Computed values

[r²SCAN] IrSi2Y2 (space group C2/m): normalized volume derivative of the magnetic moment, (V/M)(dM/dV) = 0.23, bulk modulus = 115 GPa
[r²SCAN] CeGe3Ir (space group I4mm): normalized volume derivative of the magnetic moment, (V/M)(dM/dV) = 0.63, bulk modulus = 111 GPa
[r²SCAN] Co5Nb (space group F-43m): normalized volume derivative of the magnetic moment, (V/M)(dM/dV) = 0.81, bulk modulus = 211 GPa
[r²SCAN+rVV10] GdSb2 (space group Cmce): normalized volume derivative of the magnetic moment, (V/M)(dM/dV) = 0.03, bulk modulus = 62.7 GPa
[r²SCAN] MnGa5 (space group I4/mcm): normalized volume derivative of the magnetic moment, (V/M)(dM/dV) = 1.25, bulk modulus = 66.0 GPa
[r²SCAN] CoRh2Sb (space group I4/mmm): normalized volume derivative of the magnetic moment, (V/M)(dM/dV) = 0.55, bulk modulus = 201 GPa
[r²SCAN+U] Ba3Ti4O9 (space group C2): normalized volume derivative of the magnetic moment, (V/M)(dM/dV) = 0.37, bulk modulus = 132 GPa
[r²SCAN] CoRh2Pt5 (space group Fmmm): normalized volume derivative of the magnetic moment, (V/M)(dM/dV) = 2.12, bulk modulus = 237 GPa
[r²SCAN] Co4InLa8 (space group C2/m): normalized volume derivative of the magnetic moment, (V/M)(dM/dV) = 5.18, bulk modulus = 38.6 GPa
[r²SCAN] A15 Fe (space group Pm-3n): normalized volume derivative of the magnetic moment, (V/M)(dM/dV) = 0.60, bulk modulus = 163 GPa; vs experimental value: Fe (Im-3m): bulk modulus 170 GPa (293 K)
[r²SCAN+U] AgCu3Ni4O12 (space group Im-3): normalized volume derivative of the magnetic moment, (V/M)(dM/dV) = 2.67, bulk modulus = 171 GPa
[r²SCAN] Ta4FeP (space group P4/mcc): normalized volume derivative of the magnetic moment, (V/M)(dM/dV) = 2.52, bulk modulus = 229 GPa
[r²SCAN] Ag3AuF12 (space group P-1): normalized volume derivative of the magnetic moment, (V/M)(dM/dV) = -0.82, bulk modulus = 19.8 GPa
[r²SCAN] Co2ZrAl (space group Fm-3m): normalized volume derivative of the magnetic moment, (V/M)(dM/dV) = 1.74, bulk modulus = 150 GPa
[r²SCAN] PtSbV6 (space group Pm-3): normalized volume derivative of the magnetic moment, (V/M)(dM/dV) = 7.92, bulk modulus = 179 GPa
[r²SCAN] AgFeLa2N (space group P4/mmm): normalized volume derivative of the magnetic moment, (V/M)(dM/dV) = 0.87, bulk modulus = 85.3 GPa
[r²SCAN] AlCo5 (space group Cmmm): normalized volume derivative of the magnetic moment, (V/M)(dM/dV) = 0.48, bulk modulus = 189 GPa
[r²SCAN] Ca2Mg2Y (space group Cmmm): normalized volume derivative of the magnetic moment, (V/M)(dM/dV) = -0.89, bulk modulus = 24.8 GPa
[r²SCAN] Co2Ni (space group Cmcm): normalized volume derivative of the magnetic moment, (V/M)(dM/dV) = 0.47, bulk modulus = 227 GPa
[r²SCAN] MnO4 (space group P2/m): normalized volume derivative of the magnetic moment, (V/M)(dM/dV) = 1.35, bulk modulus = 70.4 GPa
[r²SCAN+rVV10] CrSnS3 (space group P21/m): normalized volume derivative of the magnetic moment, (V/M)(dM/dV) = 0.28, bulk modulus = 35.8 GPa
[r²SCAN] CrV12 (space group R-3m): normalized volume derivative of the magnetic moment, (V/M)(dM/dV) = 6.01, bulk modulus = 157 GPa
[r²SCAN] Mo5Ti4V2 (space group P-1): normalized volume derivative of the magnetic moment, (V/M)(dM/dV) = 8.07, bulk modulus = 173 GPa
[r²SCAN] LuFe6Sn6 (space group P6/mmm): normalized volume derivative of the magnetic moment, (V/M)(dM/dV) = 0.75, bulk modulus = 104 GPa